formula  case  method  remark  result
initially bare monoclinic HfO2(-111), then modified (O replaced by 2 F: 3.1 per nm²)  recoil ejection of HfF from the surface, kick along the outward normal to the group HfF as a whole with ligands that it shared with its neighbours, which has 4 Hf-O, 2 Hf-F and 1 F-Hf bonds to the surface and whose Hf lies 1.78 Å below the highest atom, 1.31 nm² cell at 0 K, one trajectory after a recoil of 16.55 eV, the departing fragment being the kicked atoms with any ligands that hung on them, less any that have broken away  r2SCAN molecular dynamics  may be off, as the trajectory didn't conserve energy well  force pulling the departing fragment back (at 14.38 fs) 6.64 eV/Å; force pulling the departing fragment back (at 26.82 fs) 6.90 eV/Å; force pulling the departing fragment back (at 43.66 fs) 5.77 eV/Å; force pulling the departing fragment back (at 63.08 fs) 4.94 eV/Å; force pulling the departing fragment back (at 88.12 fs) 1.33 eV/Å; force pulling the departing fragment back (at 116.91 fs) 2.18 eV/Å
initially clean asymmetric-dimer Ge(100)-p(2×2) with O added to a coverage of 3.1 × 10¹⁴ atoms/cm²  recoil ejection of Ge from the surface, kick along the outward normal to the Ge atom, which has 1 Ge-Ge and 3 Ge-O bonds to the surface and is outermost, 1.28 nm² cell at 0 K, one trajectory after a recoil of 4.322 eV, the departing fragment being the kicked atoms with any ligands that hung on them, less any that have broken away  r2SCAN molecular dynamics  may be off, as the trajectory didn't conserve energy well  force pulling the departing fragment back (at 235.39 fs) 1.10 eV/Å
GaN(0001) with three Cl for every four top Ga atoms  recoil ejection of Ga from the surface, kick along the outward normal to the Ga atom, which has 3 Ga-N and 2 Ga-Cl bonds to the surface and lies 2.12 Å below the highest atom, 1.05 nm² cell at 0 K, one trajectory after a recoil of 7.093 eV, the departing fragment being the kicked atoms with any ligands that hung on them, less any that have broken away  r2SCAN molecular dynamics  may be off, as the trajectory didn't conserve energy well  force pulling the departing fragment back (at 13.47 fs) 4.15 eV/Å; force pulling the departing fragment back (at 25.66 fs) 5.91 eV/Å; force pulling the departing fragment back (at 48.11 fs) 2.71 eV/Å; force pulling the departing fragment back (at 81.8 fs) 0.08 eV/Å; force pulling the departing fragment back (at 123.9 fs) 1.84 eV/Å; force pulling the departing fragment back (at 180.04 fs) -0.71 eV/Å
monolayer of MoS2, then modified (S replaced by 2 O: 11.5 per nm²)  recoil ejection of MoO4 from the surface, kick along the outward normal to the group MoO4 as a whole with ligands that it shared with its neighbours, which has 2 Mo-O and 3 O-Mo bonds to the surface and whose Mo lies 1.85 Å below the highest atom, 1.40 nm² cell at 0 K, one trajectory after a recoil of 24.06 eV, the departing fragment being the kicked atoms with any ligands that hung on them, less any that have broken away  r2SCAN molecular dynamics  -  force pulling the departing fragment back (at 85.38 fs) 0.82 eV/Å; force pulling the departing fragment back (at 101.88 fs) 3.33 eV/Å; force pulling the departing fragment back (at 118.45 fs) 4.58 eV/Å; force pulling the departing fragment back (at 141.22 fs) -0.38 eV/Å; force pulling the departing fragment back (at 164.05 fs) 3.06 eV/Å; force pulling the departing fragment back (at 173.51 fs) 1.03 eV/Å